Relaxed structures from a DFT study of Mg on Ga's site next to Zn on Ga's site in Ga2O3 (C2/m); on the Ga site with 4 O at a mean 1.84 Å and the Ga site with 6 O at a mean 2.00 Å

They can include metastable forms, forms that only their symmetry keeps from distorting, and reference structures, such as a clean host or a free molecule. Many lattices were held, and may come from another functional. Learned potentials proposed many of the starting structures, and made any amorphous part.

A supercell with the defect (66 Ga, 1 Mg, 102 O and 1 Zn atoms, net moment 2 μB), relaxed in HSE06:
170
Lattice="-3.3507 -4.5598 -11.2842 -1.3888 -12.1593 5.641 -10.8679 6.0797 -5.6454" pbc="T T T"
Ga -13.524 -1.51 -15.26
Ga -13.538 1.522 -15.254
O -13.053 -4.563 -13.486
O -13.061 -1.52 -13.489
O -13.086 1.514 -13.491
Ga -10.18 -3.04 -12.947
Ga -10.178 -0.002 -12.934
O -9.193 -4.56 -12.653
O -9.19 -1.523 -12.654
Ga -13.404 -6.079 -12.324
Ga -13.397 -3.039 -12.329
Ga -13.398 0.004 -12.324
O -5.382 -4.561 -11.664
O -11.514 -6.081 -11.641
O -11.514 -3.047 -11.64
O -11.515 -0.018 -11.641
O -13.562 -7.59 -10.917
O -7.441 -6.08 -10.944
O -13.563 -4.572 -10.909
O -7.441 -3.048 -10.928
O -13.565 -1.538 -10.916
Ga -5.553 -6.084 -10.257
Ga -5.556 -3.046 -10.251
Ga -11.685 -10.634 -10.217
Ga -11.672 -7.598 -10.229
Ga -11.677 -4.563 -10.234
Ga -11.676 -1.522 -10.234
Ga -11.687 1.536 -10.229
O -9.769 -7.6 -9.901
O -3.644 -6.079 -9.937
O -9.773 -4.562 -9.899
O -9.764 -1.537 -9.911
O -9.752 1.498 -9.911
Ga -8.779 -6.082 -9.656
Ga -8.784 -9.121 -9.63
Ga -8.773 -3.051 -9.629
Ga -8.776 -0.025 -9.625
O -12.029 -12.154 -9.065
O -11.991 -9.101 -9.056
O -5.9 -7.6 -9.088
O -5.896 -4.569 -9.094
O -11.999 -3.057 -9.059
O -5.908 -1.527 -9.091
O -12.012 -0.015 -9.079
O -12.046 2.982 -9.057
O -11.965 -6.076 -9.043
O -8.32 -12.162 -7.859
O -8.366 -6.08 -7.88
O -8.357 -9.103 -7.848
O -8.356 -3.06 -7.845
O -8.322 -0.006 -7.849
Ga -5.43 -10.645 -7.314
Ga -11.586 -9.14 -7.275
Ga -5.414 -7.613 -7.323
Ga -11.602 -6.076 -7.253
Ga -5.41 -4.565 -7.326
Ga -11.586 -3.023 -7.282
Ga -5.441 -1.522 -7.316
Ga -11.562 0.004 -7.307
Ga -11.571 3.028 -7.321
O -10.569 4.559 -7.079
O -4.441 -12.162 -7.021
O -10.568 -10.646 -7.012
O -4.433 -9.134 -7.023
O -4.439 -6.091 -7.029
O -4.447 -3.038 -7.049
O -10.578 -1.521 -7.003
O -10.57 1.515 -6.993
O -10.629 -7.601 -6.816
O -10.617 -4.549 -6.804
Ga -8.667 -13.68 -6.697
Ga -8.659 -10.643 -6.705
Ga -8.638 -7.584 -6.686
Ga -8.618 -4.579 -6.683
Ga -2.539 -3.032 -6.685
Ga -8.662 -1.523 -6.695
Ga -8.671 1.517 -6.683
O -6.777 -13.685 -6.023
O -6.773 -10.649 -6.023
O -12.935 -9.188 -6.032
O -6.743 -7.63 -6.028
O -12.966 -6.005 -6.035
O -6.737 -4.538 -6.025
O -6.776 -1.519 -6.013
O -6.791 1.525 -6.009
O -8.728 -6.077 -5.368
O -8.829 -12.17 -5.288
O -8.804 -9.133 -5.291
O -2.718 -4.585 -5.28
O -8.804 -3.031 -5.282
O -2.796 -1.512 -5.35
O -8.833 0.001 -5.275
O -8.839 3.05 -5.279
Ga -6.948 -12.164 -4.604
Ga -6.922 -9.119 -4.614
Mg -13.157 -7.601 -4.631
Ga -6.918 -6.08 -4.613
Ga -6.919 -3.041 -4.603
Ga -6.955 0.002 -4.595
Ga -6.955 3.051 -4.591
O -11.102 -7.654 -4.372
O -11.133 -4.504 -4.442
O -5.037 -15.199 -4.296
O -5.039 -12.163 -4.288
O -5.026 -9.122 -4.282
O -5.026 -6.084 -4.277
O -5.032 -3.048 -4.263
O -11.15 -1.498 -4.275
O -5.059 0.001 -4.266
O -11.164 1.533 -4.264
Ga -4.052 -13.682 -3.99
Ga -4.052 -10.646 -3.985
Ga -10.091 -9.198 -3.977
Ga -4.042 -7.602 -3.983
Ga -4.037 -4.563 -3.98
Ga -10.106 -2.967 -3.984
Ga -4.052 -1.517 -4.007
Ga -10.17 0.025 -3.974
Zn -9.985 -6.077 -3.948
O -7.3 -10.635 -3.455
O -7.289 -7.599 -3.454
O -7.285 -4.561 -3.447
O -7.296 -1.525 -3.438
O -7.295 1.524 -3.435
O -3.575 -13.678 -2.231
O -3.621 -10.632 -2.213
O -9.713 -9.114 -2.204
O -3.599 -7.596 -2.209
O -3.604 -4.568 -2.202
O -9.718 -3.047 -2.214
O -3.594 -1.517 -2.228
O -3.599 1.524 -2.214
O -9.689 -6.074 -2.116
Ga -6.85 -10.631 -1.677
Ga -6.859 -7.588 -1.672
Ga -6.838 -4.557 -1.668
Ga -6.827 -1.519 -1.667
O -5.864 -12.149 -1.406
O -5.87 -9.108 -1.387
O -5.857 -6.079 -1.376
O -11.94 -4.545 -1.402
O -5.845 -3.039 -1.371
Ga -3.957 -12.173 -1.065
Ga -3.964 -9.112 -1.062
Ga -3.926 -3.038 -1.068
Ga -3.92 -0.002 -1.068
Ga -10.06 -7.585 -1.027
Ga -3.944 -6.08 -1.046
Ga -10.044 -4.567 -1.021
O -2.073 -9.098 -0.37
O -2.04 -6.078 -0.367
O -2.04 -3.04 -0.368
O -8.169 -7.602 -0.345
O -8.156 -4.542 -0.344
O -4.157 -10.61 0.351
O -4.106 -7.591 0.36
O -10.219 -6.068 0.407
O -4.097 -4.56 0.36
Ga -2.312 -10.646 1.012
Ga -2.206 -7.592 1.033
Ga -2.207 -4.557 1.036
O -6.441 -9.109 1.376
O -6.423 -6.077 1.374
Ga -5.474 -10.636 1.662
Ga -5.442 -7.598 1.655
O -2.516 -12.08 2.212
O -2.505 -9.115 2.188
O -2.545 -6.077 2.199
Ga -2.076 -12.144 3.961
Ga -2.083 -9.119 3.972

A supercell with the defect (66 Ga, 1 Mg, 102 O and 1 Zn atoms), relaxed in HSE06:
170
Lattice="-3.3507 -4.5598 -11.2842 -1.3888 -12.1593 5.641 -10.8679 6.0797 -5.6454" pbc="T T T"
Ga -13.529 1.517 -15.258
O -13.037 -4.571 -13.489
O -13.048 -1.518 -13.501
O -13.057 1.522 -13.488
Ga -10.181 -3.056 -12.96
Ga -10.174 -0.036 -12.946
O -9.186 -4.568 -12.677
O -9.188 -1.545 -12.657
Ga -13.393 -6.092 -12.333
Ga -13.379 -3.046 -12.342
Ga -13.399 -0.005 -12.333
O -5.38 -4.561 -11.661
O -11.514 -3.042 -11.654
O -11.505 -6.089 -11.63
O -11.518 -0.001 -11.649
O -13.552 -7.605 -10.901
O -7.437 -6.081 -10.94
O -13.54 -4.589 -10.901
O -7.443 -3.049 -10.922
O -13.564 -1.522 -10.925
Ga -11.674 -10.645 -10.234
Ga -11.658 -7.607 -10.249
Ga -5.55 -6.082 -10.239
Ga -11.668 -4.566 -10.227
Ga -5.551 -3.038 -10.245
Ga -11.683 -1.528 -10.236
Ga -11.693 1.509 -10.232
O -9.775 -4.554 -9.952
O -9.769 -7.604 -9.882
O -3.634 -6.082 -9.929
O -9.776 -1.529 -9.917
O -9.77 1.51 -9.935
Ga -8.78 -9.135 -9.626
Ga -8.778 -6.071 -9.64
Ga -8.782 -3.048 -9.619
Ga -8.781 -0.019 -9.635
O -12.023 -12.164 -9.076
O -5.87 -7.6 -9.074
O -5.881 -4.561 -9.095
O -12.021 -3.048 -9.073
O -5.902 -1.518 -9.088
O -12.022 0.003 -9.078
O -11.91 3.085 -9.103
O -11.967 -9.089 -9.028
O -11.957 -6.125 -9.018
O -8.344 -12.174 -7.85
O -8.371 -9.162 -7.873
O -8.34 -6.042 -7.902
O -8.339 0.006 -7.857
O -8.343 -3.038 -7.845
Ga -5.438 -13.67 -7.302
Ga -5.412 -10.645 -7.309
Ga -11.667 -9.226 -7.263
Ga -5.386 -7.608 -7.3
Ga -5.44 -4.563 -7.319
Ga -11.568 -3.024 -7.294
Ga -5.466 -1.513 -7.314
Ga -11.575 0.006 -7.301
Ga -11.553 3.055 -7.297
Ga -11.647 -6.004 -7.242
O -4.43 -12.166 -7.012
O -10.597 -10.661 -6.99
O -4.404 -9.139 -7.027
O -4.423 -6.067 -7.036
O -10.593 -4.555 -7.007
O -4.47 -3.029 -7.032
O -10.586 -1.508 -7.014
O -10.586 1.525 -7.026
O -10.565 4.57 -7.042
Ga -8.664 -13.685 -6.687
Ga -8.64 -10.631 -6.716
Mg -8.52 -7.59 -6.66
Ga -8.641 -4.6 -6.697
Ga -2.597 -3.051 -6.702
Ga -8.676 -1.527 -6.684
Ga -8.681 1.527 -6.71
O -10.767 -7.643 -6.407
O -6.775 -13.684 -6.006
O -6.743 -10.671 -6.018
O -12.993 -9.143 -6.009
O -6.636 -7.632 -5.957
O -12.981 -6.087 -6.001
O -6.739 -4.515 -6.016
O -6.788 -1.498 -6.009
O -6.799 1.544 -6.037
O -8.83 -12.173 -5.285
O -8.756 -9.197 -5.284
O -8.719 -6.025 -5.342
O -2.715 -4.556 -5.261
O -8.838 -3.017 -5.274
O -2.774 -1.519 -5.276
O -8.841 0.013 -5.285
O -8.837 3.049 -5.309
O -11.056 -7.667 -4.966
Ga -6.938 -12.155 -4.605
Ga -6.892 -9.116 -4.614
Ga -13.21 -7.589 -4.647
Ga -6.935 -6.091 -4.612
Ga -6.966 -3.051 -4.6
Ga -6.965 0.002 -4.604
Ga -6.942 3.043 -4.611
O -5.031 -15.201 -4.263
O -5.022 -12.166 -4.263
O -4.993 -9.136 -4.252
O -5.025 -6.079 -4.258
O -11.217 -4.501 -4.296
O -5.053 -3.04 -4.267
O -11.17 -1.502 -4.263
O -5.056 0.022 -4.277
O -11.15 1.523 -4.276
Ga -10.072 -9.198 -4.052
Ga -4.041 -13.686 -3.978
Ga -4.024 -10.655 -3.975
Ga -4.039 -7.597 -3.982
Zn -10.013 -5.956 -3.98
Ga -4.064 -4.555 -3.974
Ga -10.195 -3.038 -3.986
Ga -4.111 -1.511 -3.968
Ga -10.169 0.002 -3.976
Ga -10.163 3.041 -3.989
O -7.297 1.527 -3.45
O -7.268 -10.638 -3.445
O -7.277 -7.613 -3.434
O -7.274 -4.562 -3.43
O -7.281 -1.517 -3.438
O -9.79 -9.079 -2.272
O -3.602 -13.679 -2.196
O -3.572 -10.644 -2.198
O -3.58 -7.589 -2.207
O -3.57 -4.546 -2.21
O -9.704 -3.043 -2.206
O -3.581 -1.52 -2.219
O -3.578 1.511 -2.208
O -9.725 -6.088 -2.138
Ga -6.832 -10.624 -1.674
Ga -6.821 -7.595 -1.668
Ga -6.829 -4.561 -1.661
Ga -6.829 -1.526 -1.665
O -5.864 -12.153 -1.375
O -5.832 -9.117 -1.368
O -5.834 -6.075 -1.373
O -11.972 -4.546 -1.362
O -5.84 -3.041 -1.362
Ga -3.98 -12.145 -1.058
Ga -10.053 -4.566 -1.052
Ga -3.925 -9.107 -1.049
Ga -10.047 -7.58 -1.045
Ga -3.927 -6.07 -1.05
Ga -3.927 -3.037 -1.046
Ga -3.922 -0.004 -1.049
O -2.055 -9.101 -0.369
O -8.16 -7.615 -0.365
O -2.041 -6.069 -0.361
O -2.031 -3.034 -0.371
O -8.154 -4.557 -0.338
O -4.095 -10.64 0.377
O -4.096 -7.588 0.363
O -10.202 -6.064 0.413
O -4.089 -4.552 0.358
Ga -2.202 -10.611 1.074
Ga -2.21 -7.59 1.053
Ga -2.2 -4.557 1.052
O -6.426 -9.119 1.371
O -6.428 -6.091 1.351
Ga -5.439 -10.632 1.665
Ga -5.435 -7.601 1.659
O -2.474 -12.195 2.191
O -2.588 -9.097 2.221
O -2.54 -6.072 2.208
Ga -2.068 -12.15 3.982
